Q: What does PBE+U give for CsIn2FeF10 [Pmma]?
A: The a-axis lattice constant is 8.186 Å, the b is 7.754 Å and the c lattice constant is 6.911 Å.

Q: What does r²SCAN give for RbPbI2Br [Pmmm] (at 3 GPa)?
A: The a-axis lattice constant is 4.209 Å, the b is 5.632 Å, the c lattice constant is 8.260 Å, the density is 5.311 g cm⁻³, the average nearest-neighbor distance is 3.178 Å and the minimum first-shell distance around Pb is 2.816 Å.